{"compound": "HgAl₂", "space_group": "Fm-3m, No. 225", "system": "using the AuAl₂ cell parameters", "method": "HSE12+SOC", "electronic density of states near the Fermi level (within about 0.2 eV) [states/eV per atom]": 0.173, "Fermi-surface average of v_F [10⁵ m/s]": 9.280}
{"compound": "Sr₂MnO₃", "space_group": "Immm, No. 71", "system": "using the Sr₂CuO₃ cell parameters", "method": "DFT (LDA)", "electronic density of states near the Fermi level (within about 0.2 eV) [states/eV per atom]": 0.196, "spin polarization near the Fermi level [%]": -23.25, "largest on-site spin moment [Bohr magnetons]": 3.025}
{"compound": "Si₄C₃Ge", "space_group": "P-43m, No. 215", "method": "HSEsol", "electronic density of states near the Fermi level (within about 0.2 eV) [states/eV per atom]": 0.064}
{"compound": "MgPt₅", "space_group": "Cmmm, No. 65", "system": "+1.5% [100] uniaxial strain", "method": "mBEEF", "electronic density of states near the Fermi level (within about 0.2 eV) [states/eV per atom]": 0.732}
{"compound": "YScGa2", "space_group": "Amm2", "method": "MS-B86bl", "electronic density of states near the Fermi level (within about 0.2 eV) [states/eV per atom]": 0.797, "Fermi-surface average of v_F [10⁵ m/s]": 3.086}
{"compound": "RuNiAg2", "space_group": "Fm-3m", "method": "DFT-PBEsol", "electronic density of states near the Fermi level (within about 0.2 eV) [states/eV per atom]": 0.669, "Fermi-surface average of v_F [10⁵ m/s]": 2.942, "spin polarization near the Fermi level [%]": -46.03, "single-crystal elastic constant C11 [GPa]": 160.8, "single-crystal elastic constant C12 [GPa]": 173.6, "single-crystal elastic constant C44 [GPa]": 111.4}
{"compound": "V₂CPb", "space_group": "P6₃/mmc, No. 194", "method": "DFT-r2SCAN", "electronic density of states near the Fermi level (within about 0.2 eV) [states/eV per atom]": 0.550}
{"compound": "VWSe₂Te₂", "space_group": "P-6m2, No. 187", "method": "DFT (LDA)", "electronic density of states near the Fermi level (within about 0.2 eV) [states/eV per atom]": 0.775, "largest on-site spin moment [Bohr magnetons]": 0.000, "spin polarization near the Fermi level [%]": 2.42}
{"compound": "Zr₂CN", "space_group": "Pmmn, No. 59", "system": "using the Nb₂CN cell parameters", "method": "MS0", "electronic density of states near the Fermi level (within about 0.2 eV) [states/eV per atom]": 0.178}
{"compound": "InAlPSb", "space_group": "P2₁/m, No. 11", "method": "DFT-PBEsol", "electronic density of states near the Fermi level (within about 0.2 eV) [states/eV per atom]": 0.296}
{"compound": "Ta2Mo3C2N3", "space_group": "P-6m2", "method": "DFT-PBEsol", "electronic density of states near the Fermi level (within about 0.2 eV) [states/eV per atom]": 0.285, "arithmetic mean of the Voigt and Reuss shear moduli [GPa]": 220.6, "aggregate Young's modulus Y (VRH) [GPa]": 549.6, "single-crystal elastic constant C11 [GPa]": 635.0, "single-crystal elastic constant C12 [GPa]": 213.9, "single-crystal elastic constant C13 [GPa]": 186.7}
{"compound": "Nb₂SnSe₆", "space_group": "P-3m1, No. 164", "method": "rev-vdW-DF2", "electronic density of states near the Fermi level (within about 0.2 eV) [states/eV per atom]": 0.529, "arithmetic mean of the Voigt and Reuss shear moduli [GPa]": 24.22, "aggregate Young's modulus Y (VRH) [GPa]": 59.98, "single-crystal elastic constant C11 [GPa]": 120.0, "single-crystal elastic constant C12 [GPa]": 28.59, "single-crystal elastic constant C13 [GPa]": 13.57}
{"compound": "Mg4Cu3In", "space_group": "P4/mmm", "method": "DFT-HSE06", "electronic density of states near the Fermi level (within about 0.2 eV) [states/eV per atom]": 0.272}
{"compound": "HfAlC₂", "space_group": "P4/mmm, No. 123", "method": "HISS", "electronic density of states near the Fermi level (within about 0.2 eV) [states/eV per atom]": 0.485, "Fermi-surface average of v_F [10⁵ m/s]": 5.044, "arithmetic mean of the Voigt and Reuss shear moduli [GPa]": 102.1, "aggregate Young's modulus Y (VRH) [GPa]": 262.7, "single-crystal elastic constant C11 [GPa]": 370.5, "single-crystal elastic constant C12 [GPa]": 184.9}
{"compound": "Ca₃CuAl₃Sn₂", "space_group": "P-62m, No. 189", "method": "DFT-PBEsol", "electronic density of states near the Fermi level (within about 0.2 eV) [states/eV per atom]": 0.303, "arithmetic mean of the Voigt and Reuss shear moduli [GPa]": 40.81, "aggregate Young's modulus Y (VRH) [GPa]": 98.83, "single-crystal elastic constant C11 [GPa]": 100.0, "single-crystal elastic constant C12 [GPa]": 37.47, "single-crystal elastic constant C13 [GPa]": 31.54}
{"compound": "Ba₂Rh₂Si₃Ge₃", "space_group": "C2, No. 5", "system": "-2.25% [001] uniaxial strain", "method": "rSCAN", "electronic density of states near the Fermi level (within about 0.2 eV) [states/eV per atom]": 0.404}